Calculated properties

crystal & system & theory & remark & q_IAO(Si) in the ground state [e] \\
\hline
nitrided SiO2 on Si(110) & Si atom (bonded to 1 H at 1.47 Å and 3 O at 1.61 to 1.62 Å; 6.1 Å into the amorphous SiO2 from the interface) in a stack & HSE06 & one small model of the interface & 1.57 \\